At the HSE level, Y at the Sn position (YSn) in kesterite-type Cu2ZnSnSe4 (on 1 of 4 sublattice sites) shows a substitution energy E_sub of -2.29 eV.
At the PET-OMAD-S (machine-learned potential) level, Sr at the Ba position (SrBa) in BaRh3Ge2 [P6/mmm] (on 1 of 6 sublattice sites) shows a substitution energy E_sub of -0.37 eV.
According to GGA-PBEsol, S at the C position (SC) (next to 2 Hf and 4 Ta) in HfTa4C5 [I4/m] (on 1 of 15 sublattice sites) has a substitution energy E_sub of 1.13 eV.
At the vdW-DF3-opt2 level, Ti at the Zr position (TiZr) in cubic BaZrO3 [Pm-3m] (on 1 of 8 sublattice sites) shows a substitution energy E_sub of 1.07 eV.
At the MACE-MPA-0+D3(BJ) (machine-learned potential) level, Y at the Ba position (YBa) (7-fold site) in orthorhombic Ba2SiO4 [Pnma] (on 1 of 8 sublattice sites) shows a substitution energy E_sub of -0.40 eV.
According to r²SCAN, W at the Ti position (WTi) (8-fold site) in Ti5Sb3 [P63/mcm] (on 1 of 20 sublattice sites) has a substitution energy E_sub of 2.07 eV.
According to r2SCAN+rVV10, Cd at the Ta position (CdTa) (site 2 of 2) in 6R-TaS2 [R3m] (on 1 of 8 sublattice sites) has a substitution energy E_sub of 3.96 eV.
At the r²SCAN level, Fe at the Al position (FeAl) (site 4 of 4) in In2Al4N3P3 [P3m1] (on 1 of 12 sublattice sites) shows a substitution energy E_sub of 1.84 eV.
According to mBEEF, As substituting for Ge in FeAlGe [I4mm] (1 in 9) (remark: doubtful: it includes the strain energy of another functional's geometry) has a substitution energy E_sub of 0.41 eV.
At the PET-OMat-S (machine-learned potential) level, Ti at the Rh position (TiRh) (12-fold site) in Rh2Al5 [P63/mmc] (on 1 of 8 sublattice sites) shows a substitution energy E_sub of 2.14 eV.
At the MACE-MPA-0 (machine-learned potential) level, Ag at the Au position (AgAu) in AuGeAs2 [I-42d] (on 1 of 8 sublattice sites) shows a substitution energy E_sub of 0.24 eV.
At the GGA-PBEsol level, W at the Ge position (WGe) in Ti4Co7Ge6 [Im-3m] (on 1 of 12 sublattice sites) shows a substitution energy E_sub of 1.69 eV.
According to r²SCAN, Mg substituting for In (site 1 of 2) in CaIn6Sn [P4/mmm] (1 in 24) has a substitution energy E_sub of -0.02 eV.
At the PET-OMAD-S (machine-learned potential) level, Mo substituting for Ta in Ta4AlSi [I422] (1 in 16) shows a substitution energy E_sub of 0.31 eV.
At the PET-OMat-S (machine-learned potential) level, Fe substituting for Tc in VTc [Pm-3m] (1 in 16) shows a substitution energy E_sub of 0.53 eV.
According to HSE, Cd at the In position (CdIn) (6-fold site) in In3S4 [I41/amd] (on 1 of 12 sublattice sites) has a substitution energy E_sub of -0.96 eV.
At the MS-B86bl level, Na at the Ca position (NaCa) (site 2 of 3) in Ca5AuSi2 [Fmmm] (on 1 of 20 sublattice sites) (remark: doubtful: it includes the strain energy of another functional's geometry) shows a substitution energy E_sub of 0.93 eV.
At the GGA-PBEsol level, Sb at the Nb position (SbNb) (site 1 of 3) in Ta5Nb3C2N2 [P3m1] (on 1 of 12 sublattice sites) shows a substitution energy E_sub of 4.09 eV.
According to mBEEF, Pb substituting for Al (5-fold site) in Al2SiO5 [Pnnm] (1 in 8) (remark: doubtful: it includes the strain energy of another functional's geometry) has a substitution energy E_sub of 8.51 eV.
According to r2SCAN+D3(BJ), I at the S position (IS) (site 7 of 8) in TiSn3S8 [P3m1] (on 1 of 24 sublattice sites) has a substitution energy E_sub of 0.82 eV.
At the PET-MAD-S 1.6 (machine-learned potential) level, Mg at the Cu position (MgCu) in Cu2GeS3 [Imm2] (on 1 of 10 sublattice sites) shows a substitution energy E_sub of -1.71 eV.
According to r²SCAN, Sb at the Se position (SbSe) in Cd4AsSe2I [I-42m] (on 1 of 8 sublattice sites) has a substitution energy E_sub of 2.20 eV.
According to r²SCAN, Sc at the Ca position (ScCa) (4-fold site) in Ca4PdN2 [Cmcm] (on 1 of 16 sublattice sites) has a substitution energy E_sub of -0.60 eV.
At the r2SCAN+SOC level, Cd substituting for Zn in La13Zn2 [P-1] (1 in 4) (remark: doubtful: it includes the strain energy of another functional's geometry) shows a substitution energy E_sub of -0.13 eV.